Calculated properties

According to HSEsol, a neutral tellurium antisite on the indium site (next to 3 S and 3 Te) in ordered In0.5Ga0.5S0.25Te0.75 (R3m, #160) (32-atom cell) has an electronic density of states near the Fermi level (within about 0.4 eV) of 0.334 states/eV per atom.
At the HSE06 level, an indium atom occupying an iron lattice site in L12 Fe3Ge (1 in 24) shows an electronic density of states near the Fermi level (within about 0.4 eV) of 0.290 states/eV per atom, a near-E_F spin polarization of -23.30 %, a net μ_spin per cell of 65.8 μB and a maximum local spin moment of 3.077 μB.
According to r2SCAN, the HfRh2Al5(100) surface (I4/mmm, #139) (6.1 Å film) has a work function of 4.54 eV.
According to r2SCAN+SOC, a sodium atom occupying a copper lattice site (site 2 of 2) in copper zinc tin sulphide (Cu2ZnSnS4) (I-4, #82) (1 in 8) has a substitution energy of -1.12 eV.
According to MS-PBEl, Ag4SiSe4 (Cm, #8) (remark: doubtful: it includes the strain energy of another functional's geometry) has a formation energy of -0.11 eV/atom.
At the AM05 level, a tantalum atom occupying a molybdenum lattice site in strontium molybdate(VI) (SrMoO4) (P2_1/c, #14) (1 in 4) shows a computed maximum bandgap in the neighbourhood of the Fermi energy of 3.378 eV and a computed highest occupied to lowest unoccupied eigenvalue gap of 0.390 eV.
At the rev-vdW-DF2 level, the Cu3Al(11-20) surface (P3m1, #156) (6.6 Å film) shows a work function of 4.60 eV.
At the r2SCAN+rVV10 level, a neutral sodium antisite on the bromine site in ordered NaBr0.25I0.75 (Pm-3m, #221) (32-atom cell, from the pure elements) (remark: doubtful: it includes the strain energy of another functional's geometry) shows a defect formation enthalpy ΔH_f of 5.02 eV.
According to PBEsol, the ordered Cd0.2Hg0.8S0.2Se0.8(010) surface (Imm2, #44) (6.5 Å film) has a surface energy σ of 0.26 J m-2.
According to MS-B86bl, a molybdenum atom occupying a palladium lattice site (site 2 of 2) in Pd2Al (Pnma, #62) (12.5% Mo) has an electronic density of states near the Fermi level (within about 0.4 eV) of 0.542 states/eV per atom.
At the PBEsol level, a magnesium atom occupying an aluminum lattice site (site 2 of 4) in ordered Ga0.5Al0.5P (C2, #5) (1 in 8) (remark: doubtful) shows a net μ_spin per cell of 0.116 μB and a maximum local spin moment of 0.024 μB.
According to r2SCAN, the clinopyroxene SrCoGe2O6(001) surface (5.3 Å film) has a surface energy σ of 1.09 J m-2.